DFT results

Q: What does PET-OMAD-S (machine-learned potential) give for ordered ZrTa2MoSi0.5Ge1.5 (No. 5)?
A: The shear modulus (Hill average) is 91.07 GPa, the Young's modulus (Hill average) is 233.2 GPa, the highest zone-centre vibration of the computed cell is 373.6 cm⁻¹, the energy of mixing from ZrTa2MoSi2 and ZrTa2MoGe2 in the Fmm2 structure is 0.648 meV/atom, the Poisson's ratio (Hill average) is 0.281 and the longitudinal speed of sound in a polycrystal is 5.166 km/s.

Task: estimate the PET-OMat-S (machine-learned potential) result for Ti2NbCo (P4/mmm).
Answer: shear modulus (Hill average) 39.94 GPa, Young's modulus (Hill average) 109.9 GPa, elastic constant C11 200.2 GPa, elastic constant C12 154.5 GPa, elastic constant C13 110.8 GPa and elastic constant C33 185.6 GPa

Q: What does PET-OMAD-S (machine-learned potential) give for ordered Cu2ZrTe2.5S0.5 (No. 8)?
A: The shear modulus (Hill average) is 23.53 GPa, the Young's modulus (Hill average) is 60.24 GPa, the highest zone-centre vibration of the computed cell is 308.8 cm⁻¹, the energy of mixing from Cu2ZrTe3 and Cu2ZrS3 in the C2/m structure is -3.165 meV/atom, the Poisson's ratio (Hill average) is 0.280 and the longitudinal speed of sound in a polycrystal is 3.428 km/s.

Q: What does DFT (r2SCAN) give for CrMgCs2H6 (No. 164)?
A: The shear modulus (Hill average) is 11.83 GPa, the Young's modulus (Hill average) is 29.71 GPa, the elastic constant C11 is 32.23 GPa, the elastic constant C12 is 13.37 GPa, the elastic constant C13 is 1.26 GPa and the elastic constant C33 is 98.50 GPa.

Task: estimate the DFT (PBEsol) result for AgKRbAs (No. 11).
Answer: shear modulus (Hill average) 10.65 GPa, Young's modulus (Hill average) 27.46 GPa, Poisson's ratio (Hill average) 0.288, longitudinal speed of sound in a polycrystal 2.926 km/s, transverse speed of sound in a polycrystal 1.595 km/s and elastic Debye temperature 169.6 K

Task: estimate the MACE-MPA-0 (machine-learned potential) result for ordered GaP0.2As0.4Sb0.4 (No. 8).
Answer: shear modulus (Hill average) 30.23 GPa, Young's modulus (Hill average) 76.99 GPa, Poisson's ratio (Hill average) 0.274, Vickers hardness (empirical estimate) 4.564 GPa, longitudinal speed of sound in a polycrystal 4.372 km/s and transverse speed of sound in a polycrystal 2.441 km/s

Task: estimate the SevenNet-l3i5 (machine-learned potential) result for CsZnCdBO3Cl2 (R3).
Answer: shear modulus (Hill average) 9.84 GPa, Young's modulus (Hill average) 25.93 GPa, highest zone-centre vibration of the computed cell 1188 cm⁻¹, energy of mixing from CsZn2BO3Cl2 and CsCd2BO3Cl2 in the R32 structure -2.881 meV/atom, Poisson's ratio (Hill average) 0.318 and longitudinal speed of sound in a polycrystal 3.449 km/s

Q: What does HSE06+D3(BJ) give for ScSbS3 (No. 11)?
A: The shear modulus (Hill average) is 22.61 GPa, the Young's modulus (Hill average) is 57.96 GPa and the Poisson's ratio (Hill average) is 0.282.

Q: What does MACE-MPA-0 (machine-learned potential) give for ZnCuBa2 (No. 38)?
A: The shear modulus (Hill average) is 7.77 GPa, the Young's modulus (Hill average) is 20.11 GPa, the Poisson's ratio (Hill average) is 0.295, the longitudinal speed of sound in a polycrystal is 2.342 km/s, the transverse speed of sound in a polycrystal is 1.263 km/s and the elastic Debye temperature is 129.0 K.

Task: estimate the PET-OMat-S (machine-learned potential) result for Ga7AlP4As4 (R3m).
Answer: shear modulus (Hill average) 42.67 GPa, Young's modulus (Hill average) 105.6 GPa, elastic constant C11 130.2 GPa, elastic constant C12 39.00 GPa, elastic constant C13 30.59 GPa and elastic constant C33 141.9 GPa

Task: estimate the PET-OMat-S (machine-learned potential) result for LiYS2 (R-3m).
Answer: shear modulus (Hill average) 27.26 GPa, Young's modulus (Hill average) 68.77 GPa, Poisson's ratio (Hill average) 0.261, longitudinal speed of sound in a polycrystal 5.092 km/s, transverse speed of sound in a polycrystal 2.894 km/s and elastic Debye temperature 350.5 K

Q: What does SevenNet-0 (machine-learned potential) give for In2Ba3AsP3 (No. 8)?
A: The shear modulus (Hill average) is 9.89 GPa, the Young's modulus (Hill average) is 26.23 GPa, the highest zone-centre vibration of the computed cell is 267.1 cm⁻¹, the energy of mixing from Ba3In2As4 and Ba3In2P4 in the C2/m structure is 19.00 meV/atom, the Poisson's ratio (Hill average) is 0.326 and the longitudinal speed of sound in a polycrystal is 2.817 km/s.